Computed values

- (10-10)-oriented 2H-SiC surface, 10.7 Å film, hydrogen-capped: r2SCAN calculated band gap E_g 3.13 eV; vs lab value: bulk SiC (2H, P63mc): band gap 3.3 eV (indirect)